Calculated properties

* bilayer of α-In2Se3 (fourfold side down) on α-In2Se3 (fourfold side up) midway between AcBbA BcCaB and AcBbA CaAbC stacking, at +1% biaxial strain, sites lettered from the bottom, anions in capitals: optB86b-vdW (remark: not checked against measurements; a layer's own planes slip at some shifts, so it may keep its form only by symmetry; sensitive to the choice of valence shells) energy relative to AcBbA BcCaB stacking 22.41 meV per unit cell, interlayer spacing between the facing atomic planes 3.152 Å